First-principles data

[r2SCAN+rVV10] tetragonal Ni₅CoFeMn (P4/mmm), neutral cobalt on the nickel site (next to 4 Mn and 8 Ni), 32-atom supercell, referenced to the pure elements (remark: doubtful: it includes the strain energy of another functional's geometry): defect formation energy = 0.3 eV
[GGA-PBEsol] Mg3Sb2 (P-3m1), neutral Cu interstitial, under -1.5% of biaxial strain in the (0001) plane, 45-atom cell, Mg-rich: defect formation energy = 0.8 eV
[GGA-PBEsol] GeSi2N4 (Pm), neutral N vacancy (site 8 of 8), 28-atom cell, from the pure elements (remark: doubtful): defect formation energy = 5.6 eV
[PET-OMat-S (machine-learned potential)] trigonal MoWSTe₃ (P3m1), neutral tellurium monovacancy (site 1 of 3), 24-atom supercell, referenced to the pure elements (remark: doubtful: it includes the strain energy of another functional's geometry): defect formation energy = 2.4 eV
[DFT-LDA] 2H-GaS, neutral gallium monovacancy, supercell of 32 atoms, under gallium-rich conditions (remark: doubtful: it includes the strain energy of another functional's geometry): defect formation energy = 3.5 eV
[PBE+D4] α-quartz SiO2 (P3121), neutral O vacancy, 27-atom cell, O-rich (remark: doubtful: it includes the strain energy of another functional's geometry): defect formation energy = 5.3 eV
[MACE-MPA-0 (machine-learned potential)] tetragonal Ti₂ZrN₃ (I4/mmm), neutral hydrogen at an interstitial site, 30-atom supercell, referenced to the pure elements: defect formation energy = 1.2 eV
[GGA-PBE] tetragonal ZrHfGe₂O₈ (I4̄), neutral hafnium on the germanium site (site 1 of 2), 24-atom supercell, referenced to the pure elements (remark: doubtful): defect formation energy = -5.1 eV
[rev-vdW-DF2] hexagonal MoNbS₂Se₂ (P6̄m2), neutral molybdenum on the niobium site, 24-atom supercell, referenced to the pure elements (remark: doubtful: it includes the strain energy of another functional's geometry): defect formation energy = 0.5 eV
[GGA-PBEsol] ZnIn2S4 (Fd-3m), neutral In vacancy, 28-atom cell, from the pure elements (remark: doubtful: it includes the strain energy of another functional's geometry): defect formation energy = 4.7 eV
[PET-OMat-S (machine-learned potential)] WMoSe4 (Pmmn), neutral Mo interstitial, 24-atom cell, from the pure elements (remark: doubtful: it includes the strain energy of another functional's geometry): defect formation energy = 2.9 eV
[r²SCAN] tetragonal Ti₅SiN₈ (I4̄), neutral interstitial nitrogen, 28-atom supercell, referenced to the pure elements: defect formation energy = 1.9 eV
[GGA-PBE] Cu2Sb-type Fe₂As, neutral arsenic monovacancy, supercell of 24 atoms, under arsenic-rich conditions: defect formation energy = 2.0 eV
[DFT-LDA] monoclinic Si₂GeO₆ (C2), neutral oxygen monovacancy (site 2 of 3), 36-atom supercell, referenced to the pure elements (remark: doubtful: it includes the strain energy of another functional's geometry): defect formation energy = 6.0 eV
[PET-OMAD-S (machine-learned potential)] trigonal Si₂CGe (P3m1), neutral silicon on the carbon site, 36-atom supercell, referenced to the pure elements: defect formation energy = -0.4 eV
[revPBE] cubic ZrN, neutral hydrogen at an interstitial site, supercell of 32 atoms, under zirconium-rich conditions (remark: doubtful: it includes the strain energy of another functional's geometry): defect formation energy = 1.6 eV
[SevenNet-l3i5 (machine-learned potential)] KNbO3 (Amm2), neutral H interstitial, 30-atom cell, from the pure elements: defect formation energy = 0.4 eV
[GGA-PBEsol] hexagonal ThSi (P6₃/mmc), neutral silicon monovacancy, supercell of 32 atoms, under silicon-rich conditions: defect formation energy = 1.7 eV
[PW91] cubic Ni₃CoSi₈ (Pm3̄m), neutral silicon monovacancy, 24-atom supercell, referenced to the pure elements (remark: doubtful: it includes the strain energy of another functional's geometry): defect formation energy = 1.3 eV
[r2SCAN+SOC] monoclinic Ga₄In₂AsSb₅ (Pm), neutral antimony monovacancy (site 2 of 5), 24-atom supercell, referenced to the pure elements (remark: doubtful: it includes the strain energy of another functional's geometry): defect formation energy = 3.0 eV
[PET-OMat-S (machine-learned potential)] MgS (P63mc), neutral Mg interstitial, 64-atom cell, S-rich: defect formation energy = 5.4 eV
[PET-OMAD-S (machine-learned potential)] trigonal WNbTaP₃ (P3m1), neutral niobium on the tantalum site, 24-atom supercell, referenced to the pure elements: defect formation energy = -0.2 eV
[r²SCAN] orthorhombic Sn₃Se₂Te (Immm), neutral selenium on the tellurium site, 30-atom supercell, referenced to the pure elements: defect formation energy = -0.4 eV
[PBEsol+D3(BJ)] trigonal Cd₂STe (P3m1), neutral lithium at an interstitial site, biaxially strained by -0.75% in the (0001) plane (ordered-cell indices), supercell of 36 atoms, chemical potentials of the pure elements (remark: doubtful: it includes the strain energy of another functional's geometry): defect formation energy = -0.5 eV